hafnium dodecaboride (HfB₁₂) in Fm-3m, boron-site gallium (Ga_B), with 8.33% gallium / DFT-LDA / density of electronic states g(E) within roughly 0.4 eV on either side of the Fermi level 0.122 states/eV per atom
orthorhombic silicon diphosphide in Pnma, ultrathin sheet, 1 layer thick / HSE06+D3(BJ) / ionization energy 6.15 eV
Ca₂Ir₃Si in R-3m, neutral antisite iridium on the silicon sublattice (Ir_Si), supercell of 24 atoms / HSE06 hybrid DFT / density of electronic states g(E) within roughly 0.4 eV on either side of the Fermi level 0.419 states/eV per atom
PdNb₂Te₆, niobium-site iridium (Ir_Nb) in a sheet, 1 in every 6 substituted / r2SCAN meta-GGA / unit cell dimension a 3.604 Å / b 20.40 Å / vertical distance between the top and bottom atoms 4.308 Å / avg. dopant–NN distance (7 neighbors) 2.747 Å / ΔA_atom/A_atom 0.603 %
Ge₃C₂ in Imm2 / DFT (PBEsol) / cell volume per atom 13.6 Å³/atom
strontium tin oxide (SrSnO₃) in C222₁, oxygen-site nitrogen (N_O) (site 1 of 4), 1 in every 24 substituted / DFT (PBEsol) / substitution energy 5.16 eV
rutile plumbic oxide / PBE0-1/3 (remark: doubtful) / theoretical largest energy gap near the Fermi level 1.535 eV / theoretical energy gap between occupied and unoccupied states 1.535 eV; vs experimental value: optical gap = 1.7 eV (β)
vanadium(III) oxyfluoride (VOF) in P4₁2₁2 / r2SCAN meta-GGA / max. atomic spin moment m_s 1.645 μB
CrNi14Cu in P4/mmm, neutral Ni vacancy (site 1 of 5), 32-atom cell / PBEsol+DMFT / long-time d-shell moment in the paramagnet (maximum over sites) 2.705 μB / largest equal-time local magnetic moment of any d shell 3.225 μB
RhCo₂Al₄ in R-3m, neutral aluminum self-interstitial (Alᵢ), supercell of 28 atoms / DFT (PBEsol) / density of electronic states g(E) within roughly 0.4 eV on either side of the Fermi level 0.403 states/eV per atom
HfCrSi(001) in Pnma, 11.7 Å thick / vdW-DF2 / electron work function 4.48 eV
Rb₂NaMnO₄(010) in P2₁/m, 11.9 Å thick / r2SCAN meta-GGA / magnetic moment per atom 0.25 Bohr magnetons per atom
ordered Ge₀.₇₅Si₀.₂₅(110) in I-42d, film thickness: 4.0 Å, termination: H / HSE06 hybrid DFT / theoretical lowest direct band-gap energy E_dir 2.793 eV / surface formation energy with respect to the bulk and H₂ molecules 0.233 J/m^2
Ta₃V(110) in Fm-3m, 9.1 Å thick / DFT-LDA / density of electronic states g(E) within roughly 0.2 eV on either side of the Fermi level 1.352 states/eV per atom
Ta₄AlC₃ MAX phase, tantalum-site titanium (Ti_Ta) (6-fold site), with 12.5% titanium / r²SCAN-L / density of electronic states g(E) within roughly 0.4 eV on either side of the Fermi level 0.259 states/eV per atom
Pd₈SbP₂ in C2/m, palladium-site silver (Ag_Pd) (site 3 of 3), with 6.25% silver / HISS / density of electronic states g(E) within roughly 0.4 eV on either side of the Fermi level 0.258 states/eV per atom
Y₂Pd₉Te in P4/mmm / DFT (PBEsol) / density of electronic states g(E) within roughly 0.4 eV on either side of the Fermi level 0.537 states/eV per atom
V5S4 in I4/m / DFT (PBEsol) / density of electronic states g(E) within roughly 0.4 eV on either side of the Fermi level 0.613 states/eV per atom
SrZnGa in Imm2 / optB88-vdW / density of electronic states g(E) within roughly 0.2 eV on either side of the Fermi level 0.450 states/eV per atom
ordered WSe₀.₅Te₁.₅, ultrathin sheet / r2SCAN meta-GGA (remark: doubtful) / electron work function 4.46 eV
TaMoS2Se2 in P2/m / r²SCAN+D3(BJ) / cell volume per atom 20.0 Å³/atom
Ti₁₃Co₂ in P-1, neutral antisite titanium on the cobalt sublattice (Ti_Co), supercell of 30 atoms, under titanium-rich conditions / PET-MAD-S 1.6 (machine-learned potential) / energy of formation 1.11 eV
Hg3Te2Se in Pm / PET-OMat-S+D3(BJ) (machine-learned potential) / cell volume per atom 33.2 Å³/atom
Ta₂ReS₅Se in Cm, ultrathin sheet, number of layers: 2 / rVV10 / cleavage energy 0.49 J/m^2